Simulation summary

crystal; space group; system; theory; remark; result; experiment
In2GaAl2P5; R3m; +3.6% uniaxial deformation along [1-100], cell otherwise fixed; SevenNet-l3i5 (machine-learned potential); -; "energy relative to the unstrained cell 10.48 meV/atom; uniaxial stress, positive in tension 4.059 GPa"; -
Fe2CoMn; Cmcm; -; DFT (PBE); -; density of states within about 0.2 eV of the Fermi level 0.995 states/eV per atom; -
SnHfSSe3; -; 2D form; r2SCAN meta-GGA; doubtful; work function 6.22 eV; -
HfTi2NbSi8; Amm2; -; r2SCAN meta-GGA; doubtful: it includes the strain energy of another functional's geometry; formation energy -0.50 eV per atom; -
lithium iron phosphate; R-3; +3% (0001) biaxial strain; DFT (PBE); not the ground state; "lattice constant a 5.068 Å; lattice constant c 23.15 Å; density 3.053 g/cm³; mean distance to the nearest neighbour 1.675 Å; shortest distance from Li to its first shell of neighbours 1.818 Å; longest distance from Li to its first shell of neighbours 1.818 Å"; unstrained LiFePO4 (olivine, Pnma): density 3.6 g/cm³ (theoretical (X-ray) density)
Li2NiHfS4; P2/m; on the lattice of Li2NiTiS4; rSCAN; -; density of states within about 0.2 eV of the Fermi level 0.239 states/eV per atom; -
Mg2PI; R3m; -; PBEsol+D3(BJ); -; volume 28.1 Å³ per atom; -
Cd3ZnSe2Te2; Cm; -; Stillinger-Weber (force field); -; volume 29.3 Å³ per atom; -
Sn4GeSiO8; P3m1; -; SevenNet-0 (machine-learned potential); without LO-TO splitting; highest zone-center phonon 816 cm⁻¹; -
Cr3TlB4; Pmmm; -; DFT-LDA; -; magnetic moment 0.07 μB per atom; -
ordered ZnSe0.5Te0.5; P3m1; -; DFT-LDA; -; bulk modulus 61 GPa; -
ScIn2GaO6; P-6m2; -; MACE-MPA-0 (machine-learned potential); -; bulk modulus 152 GPa; -
BP; R3m; -; rev-vdW-DF2; -; "density 2.176 g/cm³; mean distance to the nearest neighbour 1.854 Å; lattice constant a 3.210 Å; lattice constant c 10.72 Å; mean distance from the P site to its 3 nearest neighbours 1.854 Å"; BP (sphalerite, F-43m): density 2.89 g/cm³ (300 K, pycnometry)
I-gold(I) bromide; -; +2% (110) biaxial strain; PBE+D3(BJ); -; mean electronic relative permittivity 5.586; -
Ba2Sr2MoRuO8; Amm2; -; DFT (PBE); -; longest distance from Mo to its first shell of neighbours 2.075 Å; -
RuIr; R-3m; on the lattice of RuNi; DFT (PBEsol); -; "density of states within about 0.2 eV of the Fermi level 0.729 states/eV per atom; mean Fermi velocity 8.382 10⁵ m/s; Drude plasma energy (mean over directions) 11.32 eV; Drude plasma energy (in the basal plane) 11.53 eV; Drude plasma energy (along c) 10.87 eV; resistivity times mean free path, ρλ (mean over directions) 3.631 10⁻¹⁶ Ω m²"; -
Mo3IrO8; R-3; -0.8% (0001) biaxial strain; DFT (PBE); -; magnetic moment 0.37 μB per atom; -
Al3PAsSb; P3m1; -3% (0001) biaxial strain; LAK; -; "energy relative to the unstrained cell 23.05 meV/atom; mean in-plane stress, positive in tension -5.193 GPa"; -
ordered Ga0.5Al0.5As; C222; +3% biaxial strain in (010), no Poisson relaxation; DFT (PBE); -; calculated band gap 0.42 eV; -
calcium carbide; R-3m; -; DFT-LDA; doubtful: it includes the strain energy of another functional's geometry; formation energy 0.16 eV per atom; CaC2 (C11, I4/mmm): formation enthalpy -59.8 kJ/mol, or -0.207 eV/atom (298 K)
YSc2N3; P2/m; -; PET-OMAD-S (machine-learned potential); -; "shear modulus (Hill average) 143.2 GPa; Young's modulus (Hill average) 342.1 GPa; Poisson's ratio (Hill average) 0.195; longitudinal speed of sound in a polycrystal 8.694 km/s; transverse speed of sound in a polycrystal 5.352 km/s; elastic Debye temperature 763.1 K"; -
ordered AlAs0.5P0.5; P-4m2; -3% [001] uniaxial strain; DFT-LDA; -; volume 21.0 Å³ per atom; -
yttrium oxide; R-3c; -2.4% biaxial strain in (11-20), no Poisson relaxation; DFT (PBE); -; electron effective mass 0.53 electron masses; -
ordered W0.5Mo0.5S2; P-6m2; -; PET-OMat-S+D3(BJ) (machine-learned potential); -; formation energy -0.98 eV per atom; -